First-principles data

r2SCAN+U gives monoclinic SrFe2(SO3)4 (P2/m) a high-frequency edge of the phonon DOS of 1079 cm⁻¹, an average phonon frequency ⟨ω⟩ of 421 cm⁻¹, a Debye characteristic temperature from the first moment of the phonon spectrum of 808 K, a largest gap in the vibrational density of states (VDOS) of 115 cm⁻¹, an E_ZPE of 78.3 meV per atom and a gravimetric heat capacity at constant volume (298 K) of 0.645 J g⁻¹ K⁻¹.
DFT-r2SCAN gives CrIr3 (Pm-3m) a high-frequency edge of the phonon DOS of 280 cm⁻¹, an average phonon frequency ⟨ω⟩ of 166 cm⁻¹, a Debye characteristic temperature from the first moment of the phonon spectrum of 318 K, a largest gap in the vibrational density of states (VDOS) of 0 cm⁻¹, an E_ZPE of 30.8 meV per atom and a gravimetric heat capacity at constant volume (298 K) of 0.150 J g⁻¹ K⁻¹.
DFT-r2SCAN gives tetragonal Ba3CaF8 (I4/mmm) a high-frequency edge of the phonon DOS of 371 cm⁻¹, a highest long-wavelength LO phonon frequency ωLO of 371 cm⁻¹, an average phonon frequency ⟨ω⟩ of 195 cm⁻¹, a Debye characteristic temperature from the first moment of the phonon spectrum of 373 K, a largest gap in the vibrational density of states (VDOS) of 16 cm⁻¹ and an E_ZPE of 36.2 meV per atom.
DFT-r2SCAN predicts that monoclinic MgTi2O2(PO4)2 (P21/c) has a high-frequency edge of the phonon DOS of 1219 cm⁻¹, a highest long-wavelength LO phonon frequency ωLO of 1219 cm⁻¹, an average phonon frequency ⟨ω⟩ of 491 cm⁻¹, a Debye characteristic temperature from the first moment of the phonon spectrum of 942 K, a largest gap in the vibrational density of states (VDOS) of 131 cm⁻¹ and an E_ZPE of 91.4 meV per atom.
DFT-r2SCAN gives RhNbO4 (P2/c) a high-frequency edge of the phonon DOS of 783 cm⁻¹, an average phonon frequency ⟨ω⟩ of 390 cm⁻¹, a Debye characteristic temperature from the first moment of the phonon spectrum of 748 K, a largest gap in the vibrational density of states (VDOS) of 0 cm⁻¹, an E_ZPE of 72.5 meV per atom and a gravimetric heat capacity at constant volume (298 K) of 0.424 J g⁻¹ K⁻¹.
r2SCAN+rVV10 predicts that SrBr2 (P4/n) has a high-frequency edge of the phonon DOS of 185 cm⁻¹, a highest long-wavelength LO phonon frequency ωLO of 185 cm⁻¹, an average phonon frequency ⟨ω⟩ of 99 cm⁻¹, a Debye characteristic temperature from the first moment of the phonon spectrum of 189 K, a largest gap in the vibrational density of states (VDOS) of 0 cm⁻¹ and an E_ZPE of 18.3 meV per atom.
DFT-r2SCAN predicts that tetragonal SrN2 (I4/mmm) (remark: may be too low, without LO-TO splitting) has a high-frequency edge of the phonon DOS of 1511 cm⁻¹.
DFT-r2SCAN gives Cu2O2F (C2/c) (remark: has imaginary modes; may be too low, without LO-TO splitting) a high-frequency edge of the phonon DOS of 711 cm⁻¹.
r2SCAN+rVV10 predicts that orthorhombic Ba5SeS4 (Immm) has a high-frequency edge of the phonon DOS of 251 cm⁻¹, a highest long-wavelength LO phonon frequency ωLO of 251 cm⁻¹, an average phonon frequency ⟨ω⟩ of 126 cm⁻¹, a Debye characteristic temperature from the first moment of the phonon spectrum of 241 K, a largest gap in the vibrational density of states (VDOS) of 0 cm⁻¹ and an E_ZPE of 23.4 meV per atom.
DFT-r2SCAN gives monoclinic CuPtWO6 (Pc) a high-frequency edge of the phonon DOS of 878 cm⁻¹, a highest long-wavelength LO phonon frequency ωLO of 877 cm⁻¹, an average phonon frequency ⟨ω⟩ of 382 cm⁻¹, a Debye characteristic temperature from the first moment of the phonon spectrum of 732 K, a largest gap in the vibrational density of states (VDOS) of 63 cm⁻¹ and an E_ZPE of 71.0 meV per atom.
r2SCAN+rVV10 predicts that triclinic K3Pb2Cl8 (P-1) (remark: has imaginary modes; may be too low, without LO-TO splitting) has a high-frequency edge of the phonon DOS of 210 cm⁻¹.
DFT-r2SCAN gives orthorhombic Ba2Cu2O5 (Pna21) a high-frequency edge of the phonon DOS of 684 cm⁻¹, a highest long-wavelength LO phonon frequency ωLO of 684 cm⁻¹, an average phonon frequency ⟨ω⟩ of 305 cm⁻¹, a Debye characteristic temperature from the first moment of the phonon spectrum of 586 K, a largest gap in the vibrational density of states (VDOS) of 58 cm⁻¹ and an E_ZPE of 56.8 meV per atom.
DFT-r2SCAN gives Ti3O (P312) a high-frequency edge of the phonon DOS of 494 cm⁻¹, an average phonon frequency ⟨ω⟩ of 292 cm⁻¹, a Debye characteristic temperature from the first moment of the phonon spectrum of 560 K, a largest gap in the vibrational density of states (VDOS) of 65 cm⁻¹, an E_ZPE of 54.3 meV per atom and a gravimetric heat capacity at constant volume (298 K) of 0.524 J g⁻¹ K⁻¹.
r2SCAN+rVV10 predicts that orthorhombic ScOBr (Pmmn) has a high-frequency edge of the phonon DOS of 656 cm⁻¹, a highest long-wavelength LO phonon frequency ωLO of 640 cm⁻¹, an average phonon frequency ⟨ω⟩ of 276 cm⁻¹, a Debye characteristic temperature from the first moment of the phonon spectrum of 530 K, a largest gap in the vibrational density of states (VDOS) of 0 cm⁻¹ and an E_ZPE of 51.4 meV per atom.
r2SCAN+rVV10 predicts that orthorhombic Ba2InAlTe5 (Cmc21) has a high-frequency edge of the phonon DOS of 349 cm⁻¹, an average phonon frequency ⟨ω⟩ of 109 cm⁻¹, a Debye characteristic temperature from the first moment of the phonon spectrum of 210 K, a largest gap in the vibrational density of states (VDOS) of 91 cm⁻¹, an E_ZPE of 20.4 meV per atom and a gravimetric heat capacity at constant volume (298 K) of 0.206 J g⁻¹ K⁻¹.
r2SCAN+U predicts that orthorhombic BiCr2TiO8 (Cmmm) (remark: has imaginary modes; may be too low, without LO-TO splitting) has a high-frequency edge of the phonon DOS of 747 cm⁻¹.
r2SCAN+U gives Mg2MnTaO6 (P1) a high-frequency edge of the phonon DOS of 806 cm⁻¹, a highest long-wavelength LO phonon frequency ωLO of 795 cm⁻¹, an average phonon frequency ⟨ω⟩ of 381 cm⁻¹, a Debye characteristic temperature from the first moment of the phonon spectrum of 730 K, a largest gap in the vibrational density of states (VDOS) of 54 cm⁻¹ and an E_ZPE of 70.8 meV per atom.
DFT-r2SCAN gives BaSr2O3 (Immm) a high-frequency edge of the phonon DOS of 455 cm⁻¹, a highest long-wavelength LO phonon frequency ωLO of 455 cm⁻¹, an average phonon frequency ⟨ω⟩ of 198 cm⁻¹, a Debye characteristic temperature from the first moment of the phonon spectrum of 380 K, a largest gap in the vibrational density of states (VDOS) of 0 cm⁻¹ and an E_ZPE of 36.9 meV per atom.
DFT-r2SCAN predicts that monoclinic GdS2 (P21/c) has a high-frequency edge of the phonon DOS of 401 cm⁻¹, an average phonon frequency ⟨ω⟩ of 193 cm⁻¹, a Debye characteristic temperature from the first moment of the phonon spectrum of 370 K, a largest gap in the vibrational density of states (VDOS) of 69 cm⁻¹, an E_ZPE of 35.9 meV per atom and a gravimetric heat capacity at constant volume (298 K) of 0.311 J g⁻¹ K⁻¹.
r2SCAN+U gives Mn4Nb2O9 (P-3c1) a high-frequency edge of the phonon DOS of 757 cm⁻¹, an average phonon frequency ⟨ω⟩ of 330 cm⁻¹, a Debye characteristic temperature from the first moment of the phonon spectrum of 634 K, a largest gap in the vibrational density of states (VDOS) of 0 cm⁻¹, an E_ZPE of 61.5 meV per atom and a gravimetric heat capacity at constant volume (298 K) of 0.539 J g⁻¹ K⁻¹.
DFT-r2SCAN gives orthorhombic Cu2MgSiS4 (Pmn21) a high-frequency edge of the phonon DOS of 550 cm⁻¹, a highest long-wavelength LO phonon frequency ωLO of 547 cm⁻¹, an average phonon frequency ⟨ω⟩ of 246 cm⁻¹, a Debye characteristic temperature from the first moment of the phonon spectrum of 472 K, a largest gap in the vibrational density of states (VDOS) of 96 cm⁻¹ and an E_ZPE of 45.7 meV per atom.
DFT-r2SCAN gives orthorhombic Sr2MnN3 (Cmce) a high-frequency edge of the phonon DOS of 900 cm⁻¹, a highest long-wavelength LO phonon frequency ωLO of 900 cm⁻¹, an average phonon frequency ⟨ω⟩ of 321 cm⁻¹, a Debye characteristic temperature from the first moment of the phonon spectrum of 617 K, a largest gap in the vibrational density of states (VDOS) of 165 cm⁻¹ and an E_ZPE of 59.8 meV per atom.
r2SCAN+U predicts that orthorhombic BiCrO3 (Pnma) has a high-frequency edge of the phonon DOS of 671 cm⁻¹.
DFT-r2SCAN predicts that orthorhombic La2MnO2Se2 (Cmc21) has a high-frequency edge of the phonon DOS of 547 cm⁻¹, a highest long-wavelength LO phonon frequency ωLO of 545 cm⁻¹, an average phonon frequency ⟨ω⟩ of 201 cm⁻¹, a Debye characteristic temperature from the first moment of the phonon spectrum of 386 K, a largest gap in the vibrational density of states (VDOS) of 38 cm⁻¹ and an E_ZPE of 37.4 meV per atom.